Relaxed structures from a DFT study of Fe on Si's site at the C core of the basal 30° Shockley partial in SiC (P63mc)

They can include metastable forms and reference structures, such as a clean host or a free molecule. Learned potentials proposed many of the starting structures, and made any amorphous part.

The defect in the dipole's cell (C448FeSi447, charge -1, net moment 3 μB), relaxed in r2SCAN:
896
Lattice="19.1785 -20.1684 -0.681 18.2296 20.1684 0.7312 0 0 12.3107" pbc="T T T"
Si 20.816 -2.199 0.13
C 15.395 -0.327 0.077
C 17.27 -17.957 0.195
Si 20.841 -17.336 0.202
C 20.896 -5.353 0.24
Si 19.103 -4.728 0.225
C 19.051 -2.833 0.153
C 24.431 -2.8 0.184
Si 15.485 -2.215 0.182
Si 26.208 -2.137 0.197
C 15.553 -15.434 0.286
C 20.89 -15.444 0.255
Si 19.117 -14.811 0.263
C 19.142 -12.914 0.292
C 24.504 -12.929 0.321
Si 15.586 -12.287 0.324
Si 20.928 -12.292 0.294
C 15.592 -10.403 0.323
C 20.933 -10.399 0.304
Si 17.369 -9.771 0.301
Si 22.715 -9.764 0.326
C 12.033 -7.892 0.349
C 17.361 -7.878 0.282
C 22.706 -7.861 0.319
Si 15.58 -7.258 0.294
Si 20.918 -7.245 0.283
C 15.56 -5.373 0.264
Si 13.777 -4.749 0.3
Si 24.472 -4.697 0.278
C 13.737 -2.857 0.259
Si 10.22 -2.266 0.296
C 13.806 -12.904 0.363
C 10.257 -10.392 0.423
C 26.289 -10.403 0.39
Si 12.036 -9.772 0.372
Si 10.252 -7.282 0.409
Si 26.285 -7.212 0.395
C 10.247 -5.414 0.408
C 26.28 -5.299 0.36
Si 28.071 -9.769 0.456
C 28.066 -7.854 0.481
Si 8.478 -4.779 0.491
Si 29.895 -4.699 0.545
C 8.475 -2.906 0.528
C 31.672 -5.349 0.599
C 29.939 -2.801 0.605
Si 4.998 -2.226 0.65
Fe 8.706 0.236 0.643
C 3.215 -2.849 0.667
Si 31.753 -2.191 0.692
C 5.067 -0.335 0.758
C 31.879 -0.297 0.838
Si 3.329 0.308 0.782
Si 35.421 0.321 0.841
Si 30.142 0.344 0.911
C 3.429 2.199 0.884
C 30.202 2.242 1.026
Si 7.095 2.755 0.977
Si 33.741 2.845 0.963
C 7.096 4.68 1.014
Si 5.314 5.33 0.976
Si 7.114 7.857 1.049
C 8.909 2.196 1.095
Si 28.481 2.971 1.142
Si 10.697 5.298 1.139
Si 32.019 5.375 1.069
C 10.693 7.217 1.133
C 28.491 4.827 1.162
Si 26.711 5.42 1.239
C 26.709 7.297 1.23
Si 12.473 7.854 1.212
Si 28.488 7.905 1.17
C 12.466 9.756 1.22
Si 24.927 10.399 1.224
C 24.928 12.277 1.218
C 24.999 2.252 1.315
C 12.501 4.689 1.267
C 23.183 4.752 1.321
Si 16.077 5.35 1.33
Si 21.405 5.372 1.342
C 16.053 7.247 1.287
C 21.385 7.263 1.309
Si 17.828 7.876 1.306
Si 23.154 7.896 1.283
C 17.818 9.765 1.293
C 23.149 9.774 1.264
Si 14.249 10.39 1.265
Si 19.597 10.398 1.292
C 14.253 12.292 1.284
C 19.603 12.291 1.299
Si 12.472 12.923 1.251
Si 17.828 12.915 1.309
Si 23.157 12.906 1.268
C 17.851 14.804 1.34
C 23.17 14.783 1.3
Si 16.081 15.438 1.34
Si 21.409 15.429 1.337
Si 25.073 0.352 1.436
C 14.345 2.193 1.422
C 19.708 2.216 1.426
Si 12.525 2.788 1.359
Si 17.918 2.837 1.425
Si 23.224 2.864 1.371
C 17.867 4.726 1.359
C 16.13 17.334 1.402
Si 17.922 17.963 1.419
C 23.343 -0.298 1.525
Si 19.805 0.321 1.531
C 18 19.859 1.499
C 18.059 -0.321 1.569
Si 14.438 0.302 1.585
C 19.931 -17.959 1.726
Si 18.169 -17.329 1.743
C 16.391 -2.844 1.721
C 21.729 -2.823 1.692
Si 18.147 -2.209 1.679
Si 23.5 -2.182 1.687
C 12.642 -0.343 1.667
C 18.216 -15.439 1.796
Si 16.448 -14.805 1.825
Si 21.796 -14.816 1.803
C 21.819 -12.915 1.832
Si 18.253 -12.29 1.835
C 18.26 -10.401 1.839
Si 20.039 -9.768 1.839
C 14.692 -7.878 1.842
C 20.03 -7.872 1.824
Si 18.246 -7.252 1.814
C 18.224 -5.364 1.775
C 23.581 -5.335 1.819
Si 16.438 -4.737 1.785
Si 21.781 -4.718 1.773
C 27.206 -2.721 1.816
Si 12.813 -2.223 1.786
C 16.472 -12.912 1.854
Si 12.924 -12.274 1.912
Si 23.609 -12.296 1.856
C 12.928 -10.397 1.903
C 23.61 -10.396 1.873
Si 14.702 -9.769 1.864
Si 25.395 -9.761 1.918
C 25.387 -7.847 1.923
Si 12.91 -7.26 1.875
Si 23.597 -7.231 1.862
C 12.889 -5.373 1.855
Si 11.105 -4.741 1.924
Si 27.19 -4.655 1.905
C 11.052 -2.812 1.919
Si 9.364 -9.773 1.97
C 9.361 -7.899 1.954
Si 7.588 -7.274 2.016
Si 28.965 -7.224 2.037
C 7.594 -5.403 2.038
C 28.975 -5.317 2.053
Si 5.836 -4.748 2.102
Si 7.647 -2.222 2.108
Si 29.051 -2.159 2.145
Si 32.581 -4.722 2.162
C 5.865 -2.862 2.163
C 32.631 -2.825 2.23
Si 2.347 -2.209 2.218
Si 34.431 -2.201 2.269
C 7.721 -0.357 2.279
C 2.414 -0.315 2.299
Si 0.667 0.318 2.32
Si 5.998 0.289 2.306
Si 27.635 0.55 2.347
C 34.519 -0.306 2.368
Si 32.762 0.329 2.404
Si 4.348 2.821 2.443
C 29.274 -0.293 2.456
C 6.117 2.18 2.47
C 32.845 2.22 2.497
C 4.393 4.716 2.497
Si 31.093 2.861 2.567
C 31.126 4.75 2.614
Si 8.008 5.311 2.575
C 8.009 7.227 2.595
C 27.62 2.369 2.705
Si 9.794 2.761 2.654
C 9.806 4.679 2.663
Si 29.371 5.419 2.693
C 29.377 7.295 2.701
Si 9.795 7.851 2.663
C 9.788 9.759 2.686
Si 25.852 2.918 2.824
C 25.828 4.79 2.797
Si 13.395 5.332 2.807
Si 24.055 5.397 2.844
C 13.377 7.235 2.767
C 24.044 7.281 2.819
Si 15.154 7.867 2.814
Si 20.494 7.884 2.846
Si 25.818 7.904 2.775
C 15.145 9.761 2.809
C 20.486 9.769 2.829
C 25.816 9.776 2.755
Si 11.57 10.394 2.75
Si 16.926 10.395 2.83
Si 22.262 10.401 2.808
C 11.57 12.303 2.775
C 16.932 12.291 2.843
C 22.266 12.287 2.81
Si 15.153 12.916 2.832
Si 20.495 12.914 2.839
C 11.619 2.153 2.91
C 22.357 2.229 2.929
Si 15.24 2.824 2.949
C 15.193 4.716 2.87
C 20.528 4.736 2.893
Si 18.746 5.361 2.89
C 18.722 7.255 2.851
C 15.177 14.808 2.864
C 20.514 14.799 2.87
Si 18.749 15.436 2.889
C 18.792 17.329 2.948
C 26.054 -0.247 2.99
Si 22.445 0.335 3.044
C 17.04 2.207 2.974
Si 20.577 2.847 2.951
C 15.398 -0.332 3.118
C 20.7 -0.312 3.089
Si 17.145 0.311 3.081
C 19.049 -2.834 3.232
Si 15.484 -2.219 3.245
Si 20.813 -2.199 3.209
C 17.269 -17.956 3.272
Si 20.836 -17.332 3.279
C 20.887 -15.44 3.332
Si 19.115 -14.809 3.34
C 15.56 -5.374 3.338
C 20.895 -5.354 3.319
Si 19.103 -4.728 3.303
C 13.736 -2.862 3.313
C 24.448 -2.787 3.26
Si 26.235 -2.118 3.28
Si 11.771 0.266 3.276
C 15.553 -15.434 3.363
C 13.807 -12.903 3.44
C 19.141 -12.913 3.37
C 24.5 -12.922 3.399
Si 15.586 -12.287 3.4
Si 20.927 -12.291 3.372
C 15.592 -10.403 3.397
C 20.932 -10.398 3.382
Si 12.036 -9.772 3.447
Si 17.369 -9.771 3.378
Si 22.715 -9.765 3.404
C 12.032 -7.891 3.426
C 17.361 -7.878 3.358
C 22.705 -7.863 3.397
Si 15.58 -7.258 3.371
Si 20.918 -7.245 3.362
C 26.282 -5.299 3.436
Si 13.777 -4.752 3.371
Si 24.478 -4.69 3.355
C 10.257 -10.39 3.501
C 26.288 -10.401 3.468
Si 28.071 -9.767 3.534
Si 10.251 -7.28 3.475
Si 26.285 -7.212 3.472
C 10.245 -5.41 3.476
C 28.067 -7.853 3.558
Si 8.472 -4.779 3.572
Si 29.893 -4.7 3.628
C 8.467 -2.909 3.632
Si 10.217 -2.3 3.574
C 31.672 -5.349 3.677
C 3.213 -2.846 3.741
C 29.935 -2.803 3.695
Si 4.993 -2.216 3.72
Si 31.748 -2.187 3.776
C 5.048 -0.324 3.818
Si 3.314 0.313 3.85
Si 8.569 0.275 3.838
C 31.859 -0.293 3.935
Si 35.422 0.321 3.919
Si 30.102 0.352 4.006
C 3.422 2.205 3.959
Si 7.038 2.804 4.04
Si 33.741 2.846 4.04
C 10.203 -0.495 4.15
C 8.816 2.152 4.114
C 30.205 2.24 4.11
C 7.083 4.7 4.09
Si 5.303 5.342 4.052
Si 32.019 5.375 4.146
Si 7.113 7.86 4.126
Si 28.475 2.928 4.229
C 28.487 4.802 4.244
Si 10.704 5.312 4.217
C 10.696 7.226 4.216
Si 28.488 7.907 4.248
C 12.508 4.697 4.341
Si 26.713 5.415 4.317
C 26.71 7.294 4.307
Si 12.475 7.857 4.291
C 12.467 9.759 4.299
C 23.15 9.775 4.341
Si 14.25 10.392 4.342
Si 24.926 10.4 4.301
C 24.928 12.28 4.294
Si 12.472 12.924 4.329
Si 23.158 12.91 4.342
C 24.999 2.261 4.389
Si 12.542 2.801 4.43
Si 23.225 2.865 4.445
C 17.866 4.725 4.437
C 23.183 4.753 4.398
Si 16.076 5.349 4.408
Si 21.405 5.373 4.419
C 16.053 7.246 4.365
C 21.385 7.264 4.386
Si 17.828 7.876 4.383
Si 23.154 7.896 4.36
C 17.818 9.765 4.371
Si 19.597 10.398 4.37
C 14.253 12.293 4.362
C 19.602 12.291 4.377
Si 17.828 12.915 4.387
C 17.851 14.804 4.419
C 23.171 14.79 4.371
Si 16.081 15.438 4.418
Si 21.409 15.432 4.412
Si 25.112 0.369 4.497
C 14.364 2.195 4.496
C 19.706 2.215 4.505
Si 17.916 2.835 4.503
C 16.131 17.333 4.48
Si 17.922 17.964 4.498
C 18.041 -0.32 4.647
C 23.363 -0.289 4.585
Si 19.796 0.32 4.61
C 18 19.859 4.579
C 12.841 -0.363 4.729
Si 14.531 0.299 4.651
C 19.931 -17.959 4.805
Si 18.168 -17.329 4.821
Si 21.783 -4.717 4.85
C 16.381 -2.842 4.798
C 21.733 -2.82 4.766
Si 18.14 -2.208 4.756
Si 23.505 -2.174 4.76
C 18.216 -15.439 4.874
Si 16.447 -14.805 4.903
Si 21.792 -14.812 4.882
C 16.471 -12.912 4.932
C 21.818 -12.913 4.91
Si 18.253 -12.29 4.913
Si 23.608 -12.296 4.935
C 18.259 -10.401 4.917
Si 14.707 -9.776 4.941
Si 20.039 -9.768 4.917
C 14.704 -7.893 4.919
C 20.029 -7.872 4.902
Si 18.245 -7.252 4.891
Si 23.598 -7.231 4.939
C 12.925 -5.417 4.932
C 18.221 -5.364 4.853
C 23.582 -5.335 4.893
Si 16.434 -4.736 4.862
C 27.197 -2.731 4.898
Si 12.867 -2.256 4.862
Si 12.925 -12.273 4.988
C 12.929 -10.396 4.98
C 23.61 -10.396 4.951
Si 9.366 -9.769 5.047
Si 25.395 -9.761 4.997
C 9.364 -7.891 5.031
C 25.388 -7.847 5.001
Si 12.928 -7.283 4.953
Si 11.149 -4.831 5.001
Si 27.188 -4.658 4.983
C 11.162 -3.003 4.995
Si 7.587 -7.275 5.093
Si 28.965 -7.225 5.115
C 7.588 -5.404 5.115
C 28.973 -5.321 5.132
Si 5.828 -4.752 5.179
Si 32.583 -4.723 5.239
C 5.84 -2.868 5.241
Si 7.6 -2.241 5.19
Si 29.022 -2.148 5.224
C 32.636 -2.827 5.305
Si 2.351 -2.208 5.297
Si 34.433 -2.201 5.345
C 7.61 -0.351 5.313
C 2.424 -0.313 5.383
C 34.526 -0.306 5.444
Si 0.669 0.318 5.402
Si 5.922 0.302 5.38
C 29.161 -0.262 5.516
Si 32.774 0.331 5.473
C 6.099 2.19 5.542
Si 4.335 2.83 5.521
C 32.849 2.221 5.575
Si 31.097 2.864 5.641
C 4.388 4.722 5.575
Si 8.006 5.309 5.649
Si 9.797 2.741 5.703
C 9.801 4.659 5.72
C 31.127 4.752 5.691
C 8.011 7.225 5.672
Si 9.795 7.852 5.742
C 27.591 2.372 5.778
Si 29.373 5.421 5.762
C 13.377 7.233 5.846
C 29.378 7.296 5.775
C 9.788 9.76 5.765
C 25.817 9.778 5.832
Si 11.57 10.394 5.828
C 10.241 -0.512 5.893
Si 25.838 2.928 5.899
C 25.822 4.797 5.876
Si 13.395 5.329 5.887
Si 24.052 5.4 5.921
C 18.722 7.255 5.928
C 24.043 7.283 5.897
Si 15.155 7.866 5.892
Si 20.494 7.884 5.923
Si 25.818 7.904 5.851
C 15.145 9.76 5.887
C 20.486 9.769 5.907
Si 16.926 10.394 5.908
Si 22.263 10.402 5.885
C 11.569 12.302 5.853
C 16.931 12.291 5.921
C 22.267 12.29 5.886
Si 15.153 12.915 5.91
Si 20.496 12.915 5.916
C 15.178 14.807 5.942
C 20.516 14.801 5.948
C 25.947 -0.285 6.046
C 11.642 2.158 5.959
C 22.361 2.229 6.006
Si 15.239 2.824 6.03
Si 20.579 2.847 6.028
C 15.193 4.715 5.951
C 20.53 4.735 5.97
Si 18.747 5.36 5.967
Si 18.749 15.437 5.967
C 18.794 17.33 6.027
Si 22.457 0.335 6.111
Si 27.59 0.554 6.142
C 17.04 2.207 6.056
C 15.398 -0.329 6.228
C 20.708 -0.312 6.161
Si 11.867 0.266 6.185
Si 17.145 0.312 6.178
C 19.051 -2.834 6.307
C 24.431 -2.8 6.339
Si 15.489 -2.218 6.335
Si 20.816 -2.199 6.284
C 17.269 -17.957 6.352
Si 20.837 -17.334 6.358
C 15.553 -15.434 6.442
C 20.888 -15.442 6.411
Si 19.116 -14.81 6.419
C 19.142 -12.913 6.448
C 17.362 -7.879 6.437
Si 15.582 -7.26 6.449
Si 20.918 -7.245 6.439
C 15.562 -5.376 6.418
C 20.896 -5.353 6.395
Si 19.103 -4.728 6.38
Si 24.472 -4.697 6.434
C 13.743 -2.863 6.411
Si 26.207 -2.137 6.352
C 13.806 -12.904 6.518
C 24.503 -12.928 6.476
Si 15.586 -12.288 6.479
Si 20.927 -12.291 6.451
C 15.593 -10.404 6.478
C 20.933 -10.398 6.46
C 26.288 -10.403 6.546
Si 12.037 -9.774 6.526
Si 17.369 -9.772 6.456
Si 22.715 -9.764 6.483
C 12.033 -7.893 6.504
C 22.706 -7.861 6.475
C 26.28 -5.299 6.515
Si 13.78 -4.755 6.454
Si 10.247 -2.318 6.472
C 10.257 -10.392 6.577
Si 28.071 -9.768 6.613
C 28.066 -7.854 6.636
Si 10.252 -7.285 6.563
Si 26.284 -7.212 6.551
C 10.248 -5.417 6.561
Si 8.477 -4.784 6.641
Si 29.895 -4.699 6.701
C 8.485 -2.909 6.678
C 31.672 -5.35 6.754
C 3.216 -2.846 6.823
C 29.939 -2.801 6.76
Si 4.997 -2.221 6.807
Si 31.753 -2.191 6.847
Si 8.662 0.246 6.755
C 5.067 -0.329 6.916
Si 3.323 0.311 6.942
C 31.879 -0.297 6.994
Si 35.42 0.321 6.998
C 3.425 2.202 7.04
Si 30.142 0.344 7.066
Si 7.054 2.782 7.111
Si 33.741 2.846 7.119
Si 5.307 5.334 7.13
C 8.852 2.114 7.165
C 30.202 2.242 7.181
C 7.093 4.684 7.165
Si 32.018 5.375 7.225
Si 7.114 7.858 7.205
Si 28.481 2.971 7.297
C 28.491 4.827 7.317
Si 10.698 5.294 7.293
C 10.692 7.213 7.29
Si 28.488 7.905 7.325
C 12.502 4.687 7.42
Si 26.711 5.42 7.394
C 16.054 7.247 7.442
C 26.709 7.296 7.385
Si 12.473 7.853 7.368
Si 23.154 7.896 7.438
C 12.465 9.756 7.376
C 17.819 9.765 7.449
C 23.15 9.774 7.419
Si 14.249 10.39 7.42
Si 19.597 10.399 7.447
Si 24.926 10.399 7.378
C 14.253 12.292 7.439
C 24.928 12.277 7.371
Si 12.472 12.923 7.407
Si 23.158 12.909 7.421
C 24.999 2.252 7.47
Si 12.526 2.787 7.51
Si 23.224 2.864 7.526
C 17.868 4.726 7.514
C 23.183 4.752 7.476
Si 16.079 5.35 7.485
Si 21.405 5.372 7.497
C 21.385 7.263 7.464
Si 17.829 7.876 7.461
C 19.602 12.291 7.454
Si 17.827 12.915 7.464
C 17.851 14.804 7.496
C 23.172 14.789 7.452
Si 16.081 15.438 7.496
Si 21.41 15.431 7.492
Si 25.073 0.352 7.591
C 14.347 2.191 7.575
C 19.709 2.216 7.582
Si 17.92 2.837 7.58
C 16.13 17.334 7.558
Si 17.921 17.964 7.576
C 18.061 -0.321 7.723
C 23.342 -0.298 7.68
Si 14.457 0.298 7.741
Si 19.807 0.32 7.686
C 17.998 19.859 7.658
C 21.729 -2.823 7.847
Si 18.148 -2.209 7.834
Si 23.5 -2.182 7.843
C 12.678 -0.353 7.82
C 19.933 -17.96 7.884
Si 18.17 -17.33 7.899
C 18.225 -5.365 7.931
Si 16.439 -4.738 7.94
Si 21.781 -4.718 7.929
C 16.393 -2.846 7.876
Si 12.829 -2.236 7.942
C 18.217 -15.44 7.952
Si 16.449 -14.806 7.981
Si 21.798 -14.819 7.959
C 16.472 -12.913 8.01
C 21.821 -12.918 7.988
Si 18.254 -12.291 7.991
Si 23.61 -12.298 8.013
C 18.26 -10.402 7.995
C 23.611 -10.398 8.029
Si 14.703 -9.771 8.019
Si 20.039 -9.769 7.995
C 14.696 -7.882 7.997
C 20.03 -7.872 7.98
Si 12.914 -7.267 8.031
Si 18.247 -7.253 7.969
Si 23.597 -7.231 8.018
C 12.897 -5.383 8.01
C 23.581 -5.335 7.975
C 27.206 -2.721 7.972
Si 12.925 -12.275 8.067
C 12.928 -10.399 8.057
Si 9.365 -9.775 8.125
Si 25.395 -9.762 8.075
C 9.362 -7.902 8.109
C 25.387 -7.848 8.079
Si 11.115 -4.764 8.081
Si 27.19 -4.655 8.06
C 11.075 -2.848 8.074
Si 7.588 -7.279 8.169
Si 28.965 -7.224 8.193
C 7.596 -5.41 8.188
C 28.975 -5.317 8.209
Si 5.838 -4.753 8.257
Si 32.581 -4.722 8.317
C 5.874 -2.862 8.317
Si 7.665 -2.261 8.264
Si 29.051 -2.159 8.3
C 7.821 -0.372 8.347
C 32.631 -2.825 8.385
Si 2.348 -2.209 8.374
Si 34.431 -2.201 8.424
Si 6.03 0.279 8.446
C 2.419 -0.315 8.459
C 34.518 -0.306 8.525
Si 0.669 0.318 8.479
Si 27.635 0.55 8.503
C 29.273 -0.293 8.611
Si 32.762 0.329 8.56
C 6.13 2.17 8.618
Si 4.352 2.814 8.598
C 32.845 2.22 8.653
Si 31.093 2.862 8.722
C 4.398 4.71 8.653
Si 8.005 5.301 8.73
C 8.01 7.219 8.75
Si 9.783 2.715 8.8
C 9.795 4.641 8.797
C 31.126 4.75 8.77
Si 29.371 5.419 8.848
Si 9.794 7.847 8.818
C 9.787 9.756 8.841
C 27.62 2.368 8.86
C 13.378 7.233 8.921
C 29.377 7.295 8.856
Si 25.818 7.903 8.93
C 25.815 9.775 8.91
Si 11.569 10.392 8.906
C 11.569 12.301 8.931
C 11.619 2.137 9.049
Si 25.852 2.918 8.979
C 15.194 4.715 9.024
C 20.529 4.735 9.048
C 25.828 4.79 8.952
Si 13.396 5.33 8.96
Si 18.746 5.36 9.046
Si 24.055 5.396 8.999
C 18.722 7.255 9.007
C 24.044 7.28 8.975
Si 15.155 7.866 8.969
Si 20.494 7.884 9.001
C 15.145 9.76 8.965
C 20.486 9.769 8.984
Si 16.926 10.394 8.986
Si 22.262 10.401 8.962
C 16.931 12.291 8.999
C 22.266 12.287 8.962
Si 15.152 12.915 8.988
Si 20.495 12.914 8.993
C 15.177 14.808 9.019
C 20.515 14.799 9.025
Si 18.749 15.436 9.044
C 26.054 -0.247 9.145
C 17.043 2.207 9.128
C 22.358 2.229 9.084
Si 15.242 2.824 9.103
Si 20.578 2.847 9.106
C 18.793 17.329 9.103
C 20.7 -0.311 9.245
Si 17.152 0.311 9.237
Si 22.445 0.335 9.2
C 15.41 -0.333 9.275
C 17.27 -17.957 9.428
Si 20.845 -17.337 9.436
C 19.049 -2.834 9.388
C 24.447 -2.787 9.416
Si 15.489 -2.22 9.402
Si 20.813 -2.199 9.365
Si 26.235 -2.118 9.436
Si 11.808 0.25 9.408
C 15.554 -15.434 9.519
C 20.892 -15.445 9.488
Si 19.118 -14.812 9.496
C 19.143 -12.915 9.525
Si 20.929 -12.293 9.528
C 20.933 -10.4 9.538
Si 17.369 -9.772 9.533
C 17.362 -7.879 9.513
Si 15.582 -7.26 9.526
Si 20.918 -7.245 9.517
C 15.563 -5.376 9.494
C 20.895 -5.354 9.475
Si 13.78 -4.755 9.529
Si 19.103 -4.728 9.459
Si 24.478 -4.69 9.511
C 13.743 -2.866 9.472
C 13.807 -12.904 9.595
C 24.503 -12.928 9.554
Si 15.586 -12.288 9.556
C 15.593 -10.404 9.553
C 26.289 -10.405 9.623
Si 12.038 -9.775 9.603
Si 22.715 -9.766 9.56
C 12.035 -7.896 9.582
C 22.705 -7.863 9.552
Si 10.254 -7.289 9.633
Si 26.285 -7.212 9.627
C 10.252 -5.425 9.633
C 26.282 -5.299 9.591
C 10.257 -10.391 9.656
Si 28.071 -9.769 9.689
C 28.067 -7.855 9.713
Si 8.479 -4.803 9.725
Si 10.236 -2.331 9.709
C 31.672 -5.35 9.832
Si 29.893 -4.7 9.783
C 8.483 -2.945 9.776
C 3.217 -2.847 9.893
C 29.935 -2.803 9.85
Si 5.002 -2.225 9.878
Si 31.748 -2.187 9.932
C 5.088 -0.333 9.963
Si 8.607 0.229 10.008
Si 3.339 0.307 10.002
C 31.859 -0.293 10.09
Si 35.423 0.321 10.074
C 3.436 2.198 10.117
C 10.254 -0.524 10.215
Si 30.102 0.352 10.162
Si 7.052 2.784 10.203
Si 33.741 2.846 10.196
C 7.089 4.685 10.246
Si 5.309 5.333 10.21
C 8.824 2.118 10.272
C 30.205 2.24 10.265
Si 32.02 5.375 10.302
Si 7.114 7.855 10.283
Si 28.475 2.928 10.384
C 28.487 4.802 10.399
Si 10.7 5.292 10.368
C 10.693 7.213 10.364
Si 12.473 7.852 10.444
Si 28.488 7.907 10.403
C 24.929 12.278 10.449
C 24.999 2.261 10.544
C 12.507 4.691 10.49
Si 26.713 5.415 10.473
C 16.053 7.246 10.52
C 21.385 7.264 10.542
C 26.71 7.293 10.462
Si 17.828 7.875 10.539
Si 23.154 7.896 10.515
C 12.465 9.755 10.453
C 17.818 9.765 10.526
C 23.15 9.774 10.496
Si 14.248 10.39 10.498
Si 19.597 10.398 10.525
Si 24.927 10.399 10.456
C 14.253 12.292 10.517
C 19.603 12.291 10.532
Si 12.472 12.923 10.484
Si 17.828 12.915 10.542
Si 23.158 12.906 10.496
C 23.171 14.784 10.523
C 14.365 2.195 10.647
Si 12.54 2.796 10.581
Si 23.225 2.865 10.601
C 17.866 4.725 10.592
C 23.183 4.753 10.553
Si 16.076 5.348 10.563
Si 21.405 5.373 10.574
C 17.852 14.804 10.574
Si 16.081 15.438 10.574
Si 21.41 15.43 10.567
C 16.131 17.333 10.635
C 23.363 -0.289 10.741
Si 25.112 0.369 10.652
C 19.706 2.215 10.661
Si 17.916 2.835 10.659
Si 17.922 17.963 10.653
C 18 19.858 10.735
C 18.042 -0.319 10.806
Si 14.54 0.301 10.805
Si 19.796 0.32 10.767
C 21.733 -2.82 10.922
Si 18.141 -2.208 10.913
Si 23.505 -2.174 10.915
C 12.857 -0.359 10.877
C 19.935 -17.961 10.959
Si 18.171 -17.331 10.976
C 18.217 -15.44 11.03
Si 21.799 -14.819 11.038
Si 18.245 -7.252 11.047
C 18.221 -5.363 11.009
C 23.582 -5.335 11.049
Si 16.434 -4.735 11.019
Si 21.783 -4.717 11.005
C 16.382 -2.841 10.957
Si 12.865 -2.252 11.018
Si 16.449 -14.806 11.058
C 16.471 -12.912 11.088
C 21.821 -12.918 11.066
Si 12.925 -12.274 11.144
Si 18.253 -12.291 11.069
Si 23.61 -12.299 11.091
C 12.929 -10.397 11.136
C 18.259 -10.402 11.072
C 23.611 -10.398 11.106
Si 14.707 -9.776 11.097
Si 20.039 -9.769 11.072
C 14.705 -7.893 11.075
C 20.029 -7.872 11.057
Si 12.929 -7.283 11.109
Si 23.598 -7.231 11.094
C 12.926 -5.417 11.089
Si 27.188 -4.658 11.139
C 27.197 -2.731 11.053
Si 9.366 -9.771 11.204
Si 25.395 -9.762 11.152
C 9.365 -7.894 11.188
C 25.388 -7.847 11.156
Si 11.15 -4.832 11.161
C 11.162 -3.006 11.152
Si 7.588 -7.278 11.251
Si 28.965 -7.226 11.27
C 7.59 -5.41 11.273
C 28.973 -5.321 11.287
Si 5.824 -4.766 11.335
Si 7.598 -2.288 11.326
Si 32.583 -4.723 11.394
C 5.832 -2.894 11.395
Si 29.022 -2.148 11.379
C 7.625 -0.459 11.401
C 32.636 -2.828 11.46
Si 2.355 -2.21 11.451
Si 34.433 -2.201 11.5
C 2.434 -0.316 11.531
C 34.526 -0.306 11.599
Si 0.676 0.316 11.553
Si 5.978 0.276 11.553
Si 32.774 0.331 11.628
C 29.161 -0.262 11.672
C 6.129 2.169 11.708
C 32.849 2.221 11.73
Si 4.357 2.815 11.682
C 4.397 4.711 11.732
Si 31.097 2.864 11.796
C 31.127 4.752 11.846
Si 8.01 5.299 11.81
C 8.011 7.22 11.828
C 10.252 -0.498 11.867
C 27.591 2.372 11.934
Si 9.805 2.713 11.893
C 9.805 4.652 11.873
Si 29.372 5.421 11.918
C 29.378 7.296 11.931
Si 9.794 7.846 11.895
C 9.788 9.756 11.918
C 25.822 4.797 12.032
Si 13.392 5.326 12.042
C 13.375 7.231 12
Si 15.153 7.865 12.047
Si 25.818 7.904 12.007
C 15.144 9.759 12.042
C 25.817 9.777 11.988
Si 11.569 10.392 11.983
Si 22.262 10.401 12.041
C 11.569 12.301 12.008
C 22.268 12.288 12.041
C 11.655 2.164 12.112
Si 25.838 2.928 12.054
C 15.191 4.715 12.106
C 20.529 4.735 12.125
Si 18.746 5.36 12.123
Si 24.052 5.4 12.077
C 18.722 7.255 12.084
C 24.043 7.283 12.052
Si 20.494 7.884 12.079
C 20.486 9.769 12.062
Si 16.925 10.394 12.063
C 16.931 12.29 12.076
Si 15.153 12.915 12.065
Si 20.496 12.914 12.071
C 15.178 14.807 12.097
C 20.516 14.8 12.102
Si 18.75 15.436 12.122
C 25.947 -0.285 12.201
C 17.038 2.207 12.211
C 22.361 2.229 12.161
Si 15.236 2.824 12.185
Si 20.579 2.847 12.184
C 18.796 17.33 12.181
C 20.708 -0.311 12.318
Si 11.848 0.277 12.317
Si 17.143 0.312 12.336
Si 22.457 0.335 12.267
Si 27.59 0.554 12.297
